Simulation summary

With CCSD(T)//ωB97X-D3(BJ), we obtain for the gas-phase dissociative electron attachment e⁻ + Al(MeCp)Me2 → Al(MeCp)Me⁻ (rearranged) + CH3 (remark: not checked against measurements) a 0 K thermochemical threshold energy of 2.18 eV.

With LAK on r²SCAN geometries, we obtain for a Zn atom (bonded to 4 O; 3.97 Å from the defect) at an O vacancy holding one H (charge +1; as H on metal; the missing O was bonded to 2 Ga and 1 Zn; nearest metals Ga at 1.7 Å, Zn at 2.0 Å, Ga at 2.5 Å, Zn at 2.9 Å and Ga at 3.1 Å) in Ga-Zn-O in the amorphous phase (Ga:Zn at. ratio 2:1) (remark: such values missed their lab check; a learned potential made the glass; includes a lasting rearrangement of the glass; the sign means little, as η is near 1) a ⁶⁷Zn quadrupolar coupling constant C_Q of -20.6 MHz.

Calculations on interstitial oxygen next to hafnium-site zirconium in monoclinic HfO2 (charge +1, spin 1/2, about C1 symmetry, nucleus: Zr with 8 O at 2.10 to 2.29 Å, part of the defect, 2.18 Å from the atom with the most spin) with r²SCAN on HSE06 geometries (remark: this charge is never the stable one; the isotropic part is numerically unsure by about 3 MHz; the isotropic part lacks core polarization; in a test radical the isotropic part was over 25% off the all-electron value) yield an a_iso(⁹¹Zr) of 8.72 MHz.

With r²SCAN+rVV10 on rescaled rev-vdW-DF2 geometries, we obtain for one niobium atom substituting for nickel in the uppermost plane of the nickel-terminated (100) face of delta-Ni2Si (lattice constants ordered b < a < c) (remark: the same calculation in rev-vdW-DF2 missed its lab check on pure metals; the clean slab may be magnetic) a Nb-on-Ni substitutional formation energy E_form with chemical potentials from the elemental solids (Ni ferromagnetic) of 0.99 eV.